Computed values

When an O atom (bonded to 1 In, 1 Ga and 1 Zn; 2.89 Å from the defect) at interstitial H (charge +1; as a hydroxyl; nearest metals Ga at 2.4 Å, In at 2.5 Å, Ga at 2.7 Å, Ga at 2.8 Å and In at 3.2 Å) in In-Ga-Zn oxide (amorphous, 2:2:1 metal atomic ratio) is calculated with DFT (r2SCAN) (remark: such values missed their lab check; a learned potential made the glass; the sign means little, as η is near 1), the quadrupole coupling C_Q of ¹⁷O is 4.64 MHz and the field-gradient asymmetry η is 0.95.

We ran LAK on r²SCAN geometries on an O atom (bonded to 2 Ga and 1 Zn at 1.81 to 1.88 Å) in In-Ga-Zn oxide (amorphous, 1:4:1 metal atomic ratio) (no defects, quench #1) (remark: such values missed their lab check; a learned potential made the glass) and found that its quadrupole coupling C_Q of ¹⁷O is 4.44 MHz.

When an O atom (bonded to 3 In and 1 Zn at 2.08 to 2.18 Å) in a-InGaZnO4 at a low density of 5.53 g/cm³ (no defects, quench #5) is calculated with LAK on r²SCAN geometries (remark: such values missed their lab check; a learned potential made the glass), the quadrupole coupling C_Q of ¹⁷O is 1.27 MHz.

When an O atom (bonded to 4 Zn; 2.74 Å from the defect) at an O vacancy (charge 0; the missing O was bonded to 1 In and 4 Zn; nearest metals Zn at 1.7 Å, Zn at 1.7 Å, In at 2.3 Å, Zn at 2.3 Å and Zn at 2.4 Å) in amorphous InZnO_x (In/Zn = 1/5) is calculated with HSE06 on r²SCAN geometries (remark: such values missed their lab check; a learned potential made the glass; it may ionize in a larger cell), the quadrupole coupling C_Q of ¹⁷O is 1.90 MHz.